crystal, space group, case, theory, result
Sn4S5 (0 0 1) surface, "I4/m, #87", thickness t = 8.3 Å, DFT (PBEsol), mean nearest-neighbor separation 2.658 angstrom; film thickness (nucleus to nucleus) 5.988 angstrom; minimum interatomic distance 2.620 angstrom
Hf5AlPb2, I4/mcm, "(101) surface, 4.9 Å film", r2SCAN meta-GGA, mean nearest-neighbor separation 2.869 angstrom; film thickness (nucleus to nucleus) 3.782 angstrom; minimum interatomic distance 2.649 angstrom
Ca2PbSnO6, -, "film, in (010) orientation,, roughly 12 angstroms thick, using the ordered phase's crystallographic axes, outermost oxygen atoms replaced by sulfur", DFT (PBEsol), mean nearest-neighbor separation 2.121 angstrom; geometric thickness (center to center of the outermost atoms) 12.37 angstrom; d_NN between a substituted site and the rest of the film 2.427 angstrom
PdNiF6 (10-10) surface, "R-3, #148", thickness t = 7.1 Å, r2SCAN meta-GGA, mean nearest-neighbor separation 1.865 angstrom; film thickness (nucleus to nucleus) 7.700 angstrom; minimum interatomic distance 1.723 angstrom
BaAl2Ti2O8 (10-11) surface, "P-3, #147", thickness t = 8.2 Å, HSE06 hybrid DFT, mean nearest-neighbor separation 1.790 angstrom; film thickness (nucleus to nucleus) 7.198 angstrom; minimum interatomic distance 1.668 angstrom
K2AgVCl6 (10-10) surface, "P-3m1, #164", thickness t = 11.9 Å, r2SCAN meta-GGA, mean nearest-neighbor separation 2.588 angstrom; film thickness (nucleus to nucleus) 9.962 angstrom; minimum interatomic distance 2.385 angstrom
PuIn (1 1 0) surface, "P4/mmm, #123", thickness t = 6.6 Å, DFT (PBEsol), mean nearest-neighbor separation 3.082 angstrom; film thickness (nucleus to nucleus) 4.406 angstrom; minimum interatomic distance 3.048 angstrom
BaSO4 (1 0 0) surface, "Pnma, #62", thickness t = 4.4 Å, HSE06 hybrid DFT, mean nearest-neighbor separation 1.677 angstrom; film thickness (nucleus to nucleus) 3.902 angstrom; minimum interatomic distance 1.458 angstrom
ordered Hg0.4Zn0.6S (1 0 0) surface, "Imm2, #44", thickness t = 5.9 Å, HSE06 hybrid DFT, mean nearest-neighbor separation 2.331 angstrom; film thickness (nucleus to nucleus) 4.447 angstrom; minimum interatomic distance 2.268 angstrom
Ga3NPAs (0 1 0) surface, "Imm2, #44", thickness t = 3.7 Å, HSE06 hybrid DFT, mean nearest-neighbor separation 2.102 angstrom; film thickness (nucleus to nucleus) 4.629 angstrom; minimum interatomic distance 1.843 angstrom
La5As4S, I4/mmm, "(110) surface, 9.1 Å film", r2SCAN meta-GGA, mean nearest-neighbor separation 2.997 angstrom; film thickness (nucleus to nucleus) 6.208 angstrom; minimum interatomic distance 2.865 angstrom
NbW2Mo3 (0 1 0) surface, "Cmmm, #65", thickness t = 14.2 Å, r2SCAN meta-GGA, mean nearest-neighbor separation 2.688 angstrom; film thickness (nucleus to nucleus) 12.41 angstrom; minimum interatomic distance 2.624 angstrom
Ba3MgAg2 (1 1 0) surface, "P4/mmm, #123", thickness t = 11.4 Å, r2SCAN meta-GGA, mean nearest-neighbor separation 3.403 angstrom; film thickness (nucleus to nucleus) 9.133 angstrom; minimum interatomic distance 3.299 angstrom
CsCuF3 (1 0 0) surface, "I4/mcm, #140", thickness t = 9.7 Å, r2SCAN meta-GGA, mean nearest-neighbor separation 2.078 angstrom; film thickness (nucleus to nucleus) 8.687 angstrom; minimum interatomic distance 1.800 angstrom
CaAl4 (1 0 0) surface, "I4/mmm, #139", thickness t = 8.6 Å, r2SCAN meta-GGA, mean nearest-neighbor separation 2.753 angstrom; film thickness (nucleus to nucleus) 6.890 angstrom; minimum interatomic distance 2.571 angstrom
Sc3RhAl3Si2 (10-10) surface, "P-62m, #189", thickness t = 17.1 Å, r2SCAN meta-GGA, mean nearest-neighbor separation 2.614 angstrom; film thickness (nucleus to nucleus) 15.92 angstrom; minimum interatomic distance 2.523 angstrom